Task: estimate the DFT-PBEsol result for KNa2P [Fm-3m].
Answer: formation energy -0.3 eV per atom

Q: What does PET-OMat-S (machine-learned potential) give for GaZn2PtBa [I4mm]?
A: The formation energy is -0.5 eV per atom.